Simulation summary

* cubic Ac2GeMgO6 (Fm-3m): DFT (r2SCAN) total magnetic moment per atom 0.0 μB per atom
* SrZrSe3 (Pnma): hybrid DFT (HSE06) computed E_g (direct) 0.75 eV
* tetragonal GeRuZr (P4/nmm): DFT (r2SCAN) E_f -0.7 eV atom⁻¹
* orthorhombic AgKMn3Se4 (Cmm2): r2SCAN+rVV10 total magnetic moment per atom 0.0 μB per atom
* rhombohedral Lu4O14ReV3 (R-3m): r2SCAN+U energy by which FM order is favored over the best competing order 27 meV per magnetic atom
* tetragonal FLiRaS (P4/nmm): DFT (r2SCAN) D_calc 5.55 g/cc, signed distance to the hull of all other phases (positive above) 37 meV/atom, E_coh 4.40 eV atom⁻¹
* rhombohedral CdInLi2Rh (R-3m): PBEsol, at 300 K with vibrations finite-temperature volume V at 300 K (DFT-PBEsol, vibrations included) 16.70 Å³ per atom
* trigonal BaMn2N2 (P-3m1): DFT (r2SCAN) maximum magnetic moment on an individual atom 3.36 Bohr magnetons, magnetization 0.00 T, absolute spin polarisation at the Fermi level 0.0 %, energy by which FM order is favored over the best competing order -502 meV per magnetic atom
* orthorhombic AlHO2 (Pmn2_1): hybrid DFT (HSE06) computed band gap E_g 7.9 eV
* rhombohedral CrF6Ni (R-3): DFT (PBE) volume per atom 12 Å³ per atom
* orthorhombic ClFeHO (Cmc2_1): DFT (r2SCAN) D_calc 3.44 g/cc, signed distance to the hull of all other phases (positive above) 54 meV/atom, E_coh 3.91 eV atom⁻¹
* orthorhombic O3PbSi (P2_12_12_1): hybrid DFT (HSE06) computed E_g (direct) 4.82 eV
* monoclinic Cu2Na4S3 (C2/m): DFT (r2SCAN) total magnetic moment per atom 0.0 μB per atom
* orthorhombic Co3P2Tc (Pmc2_1): r2SCAN+rVV10 total magnetic moment per atom 0.5 μB per atom
* cubic BaMnNaO6Ru (F-43m): DFT (r2SCAN) volume per atom 12 Å³ per atom
* VFe2Co (F-43m): DFT (r2SCAN) maximum magnetic moment on an individual atom 2.97 Bohr magnetons, magnetization 1.42 T, absolute spin polarisation at the Fermi level 56 %, energy by which FM order is favored over the best competing order 113 meV per magnetic atom
* trigonal LiLuS2 (P-3m1): r2SCAN+rVV10 volume per atom 19 Å³ per atom
* MnCu3Ge (P4/nmm): DFT (PBE) volume per atom 14 Å³ per atom
* Lu2Mo3O12 (C2/c): DFT (r2SCAN) E_f -2.7 eV atom⁻¹
* SrSnSe2 (P21/m): hybrid DFT (HSE06) computed band gap E_g 0.5 eV
* tetragonal NiO5SiSr2 (P4/mmm): r2SCAN, at 300 K with vibrations equilibrium volume at 300 K (r2SCAN + phonons) 11.30 Å³ per atom
* monoclinic Br2FMo (C2/m): r2SCAN+rVV10 total magnetic moment per atom 0.0 μB per atom
* tetragonal CsLiMnTe2 (I-4m2): r2SCAN+rVV10 volume per atom 32 Å³ per atom
* rhombohedral CaLa2Te4 (R-3m): DFT (PBE) D_calc 4.95 g/cc, signed distance to the hull of all other phases (positive above) 89 meV/atom, E_coh 4.40 eV atom⁻¹
* monoclinic CrMgO2 (P2/c): r2SCAN+U shear modulus G 87 GPa, Young's modulus of elasticity 218 GPa
* hexagonal Co3Mg2Ni (P6_3/mmc): DFT (r2SCAN) E_f 0.0 eV atom⁻¹
* trigonal AlBr7Pb2 (P31m): DD-RSH-CAM with spin-orbit coupling offset of the lowest direct gap above the band gap calculated with DD-RSH-CAM 0.12 eV
* Tl2SiF6 (Fm-3m): r2SCAN0 computed E_g (direct) 7.17 eV, D_calc 6.04 g/cc, signed distance to the hull of all other phases (positive above) -60 meV/atom [measured: density 5.72 g/cm³]
* monoclinic N3Sr2V (C2/c): DFT (r2SCAN) optical dielectric constant calculated with r2SCAN 6.11
* monoclinic CaO6Pb2Te (P2_1/c): DFT (PBE) E_f -1.5 eV atom⁻¹
* B1 FK: r2SCAN+U total magnetic moment per atom 0.0 μB per atom
* tetragonal BaRhSi (P4/nmm): DFT (PBE) D_calc 5.24 g/cc, signed distance to the hull of all other phases (positive above) -41 meV/atom, E_coh 4.83 eV atom⁻¹, density of states at the Fermi level 0.77 per eV per atom